Calculated properties

Formula, System, Method, Remark, ¹¹⁵In isotropic hyperfine coupling constant [MHz], Principal ¹¹⁵In hyperfine coupling constant of least magnitude [MHz], Second-strongest principal hyperfine coupling to the indium-115 nucleus [MHz], Principal hyperfine parameter A_ii of ¹¹⁵In (largest in magnitude) [MHz]
amorphous InGaZnO4 (cooled at 3 K/ps), "In atom (neighbours O at 2.19, 2.20, 2.22, 2.24 and 2.32 Å; nearest metal Zn at 3.05 Å; 1.97 Å from the defect) with the most spin in its sphere at an O vacancy (charge +1; the missing O was bonded to 2 In and 1 Ga; nearest metals In at 2.0 Å, Ga at 2.0 Å, In at 2.1 Å, Ga at 3.3 Å and Zn at 3.5 Å)", LAK on r2SCAN geometries, not checked against measurements; a learned potential made the glass; it may ionize in a larger cell; the isotropic part lacks core polarization; this form is never the stable one in HSE06, 3467, 3394, 3398, 3610